Within HSE06 hybrid DFT, Li2KSbSe3S (Cm) (remark: doubtful: it includes the strain energy of another functional's geometry) is found to have an energy relative to the composition-weighted average of KLi2SbSe4 and KLi2SbS4 in their I-42m forms of 2.270 meV/atom.
Within GGA-PBEsol, AlAgCo2 (P3m1) (uniaxial [1-100] strain of +2%) (remark: without LO-TO splitting) is found to have an ω_max(Γ) of 326 cm⁻¹.